DFT results

We ran r²SCAN+rVV10 on a 5-atom Ir cluster on a single sheet of h-BN (most stable flat-lying geometry) (remark: the flat form isn't level) and found that its shortest Ir-Ir distance within the cluster is 2.25 Å, its shortest distance to a surface B atom is 2.24 Å, its net Bader charge on the cluster is -0.02 e, its net Hirshfeld spin moment on the cluster is 1.0 μB and its adhesion energy against the free cluster frozen in this shape (positive if bound) is 1.73 eV. When a 4-atom Ir cluster on bare β-Si3N4(0001) (lowest heaped or upright form) is calculated with r²SCAN+rVV10 (remark: its magnetic state differs between methods; the surface is metastable, as it has a lower form), the shortest Ir-Ir distance within the cluster is 2.45 Å, the shortest distance to a surface N atom is 1.98 Å, the net Bader charge on the cluster is -0.61 e, the net Hirshfeld spin moment on the cluster is 5.3 μB and the adhesion energy against the free cluster frozen in this shape (positive if bound) is 13.45 eV. We ran r²SCAN+rVV10 on a cluster of 2 Ir atoms on α-cristobalite SiO2(101) terminated by 2.4 OSi(CH3)3 and 2.4 OH groups per square nanometer (most stable flat-lying geometry) (remark: may include a change of the surface itself; an atom lies within the surface) and found that its shortest Ir-Ir distance within the cluster is 2.23 Å, its shortest distance to a surface H atom is 2.24 Å, its net Bader charge on the cluster is 0.04 e, its net Hirshfeld spin moment on the cluster is 3.8 μB and its adhesion energy against the free cluster frozen in this shape (positive if bound) is 1.62 eV. We ran r²SCAN+rVV10 on Ir_4 cluster adsorbed on Pt(111) (most stable flat-lying geometry) (remark: the program warned about an electronic state) and found that its shortest Ir-Ir distance within the cluster is 2.41 Å, its shortest distance to a surface Pt atom is 2.53 Å, its net Bader charge on the cluster is 0.40 e, its net Hirshfeld spin moment on the cluster is 3.6 μB and its adhesion energy against the free cluster frozen in this shape (positive if bound) is 10.66 eV.